First-principles data

CoGeSe (space group P21) was studied in HSE06, where its calculated band gap equals 0.82 eV.
C9H14CdN3NaO10 (space group P-1) was studied in r2SCAN+rVV10, where its bulk modulus equals 27 GPa.
Within r2SCAN, Al3Cu2La3 (space group Cmcm) is found to have a resistivity times mean free path along worst axis of 28.9 ×10⁻¹⁶ Ω m².
GaMgLaGe2 (space group P3m1) was studied in r2SCAN, where its states at the Fermi level per eV per atom of its element (La 5d) equals 0.035, its states at the Fermi level per eV per atom of its element (La 4f) equals 0.015, its states at the Fermi level per eV per atom of its element (Ga 4s) equals 0.015, its states at the Fermi level per eV per atom of its element (Ga 4p) equals 0.010, its states at the Fermi level per eV per atom of its element (Ge 4s) equals 0.004 and its states at the Fermi level per eV per atom of its element (Ge 4p) equals 0.034.